{"compound": "•As≡Ga2Al dangling bond with an added H, near the Al2O3/GaAs(001) interface with As termination", "system": "GaAs side of interface 2 with Al2O3 (lower GaAs(001) face, As-terminated), distance 1.0 Å", "method": "HSE06 hybrid DFT", "remark": "one site in one model; a lower structure may be missing; this method missed its lab check", "transition level above valence band of GaAs (+2/0) [eV]": 0.18}